Computed values

1. α-cristobalite SiO2(101) slab bearing 4.9 single silanols (≡Si-OH) per square nanometer of surface, band of the bend of OH bonded to Si (mixed with the Si-O stretch of OH bonded to Si; motion of the slab's own bonds; the lower in wavenumber of 2 such; 2 modes per cell) at the reacting site before the step Zn-O-H* + HfCl4 → Zn-O-HfCl3* + HCl (earlier: ZnMe2 binds at O-H and loses Me as CH4, then H2O replaces the grafted group's Me with OH, releasing CH4), cell covering 1.6 square nanometres: r²SCAN+rVV10 (remark: such values missed their lab check in r2SCAN+rVV10) mean harmonic wavenumber weighted by IR intensity 989 cm^-1